Calculated properties

r2SCAN meta-GGA gives Se substituting for Fe in rhombohedral BiFeO3 (R3c) (1 in 8) (remark: doubtful) an energy of substitution of 4.71 eV.
GGA-PBEsol gives a CuCo₂As₂O₈(001) slab (P1̄, No. 2) (18.7 Å slab) a calculated energy gap of 0.00 eV.
r2SCAN meta-GGA gives a PdAuBi₄(010) slab (P2₁/c, No. 14) (10.2 Å slab) a surface energy of 0.35 J/m².
HSE06 hybrid DFT gives a slab cut parallel to the (110) plane of RuPtNi₂Al₂ (approx. thickness 8 Å, Cu instead of the outermost Al) an electronic DOS in a window of about ±0.2 eV centered on the Fermi energy of 0.381 states/eV per atom, a spin polarization P close to the Fermi level of -15.09 % and a largest local magnetic moment (spin contribution) of 1.657 Bohr magnetons.
GGA-PBEsol gives Ti₄Ru₅Si (P4/mmm, No. 123) a calculated energy gap of 0.00 eV.
rev-vdW-DF2 gives an ordered Ba₀.₂₅Ca₀.₇₅Se(110) slab (P4/mmm, No. 123) (6.1 Å slab) a valence band maximum below the vacuum level of 4.50 eV.
PET-MAD-S 1.6 (machine-learned potential) gives an ordered Ca₂NBr₀.₅I₀.₅(112̄0) slab (R3̄m, No. 166) (9.3 Å slab) a surface energy of 0.77 J/m².
HSE06 hybrid DFT gives a KVSe₂(112̄0) slab (P6₃/mmc, No. 194) (3.5 Å slab) (remark: doubtful: the cells may differ in a second way, such as a distortion that only some of them made, so their differences needn't come from the stated change) an E_vac − E_CBM of 2.92 eV.
MACE-MPA-0 (machine-learned potential) predicts that KScO₂ (P6₃/mmc, No. 194) has a V/N of 14.2 Å3/atom.
HSE06 hybrid DFT predicts that a (100) film of BaCdBiF (about 9 Å thick (on the ordered crystal's own axes)) has an E_vac − E_CBM of 2.19 eV.
WC predicts that Cs2CaCl4 (I4/mmm) has an E_f of -2.46 eV/atom.
MACE-MPA-0 (machine-learned potential) predicts that the (110) surface of LuTaO4 (C2/m) (11.3 Å film) has a surface energy of 0.72 J/m².